MgSnO2, nanosheet by PBE+D3(BJ) → computed smallest direct gap 3.132 eV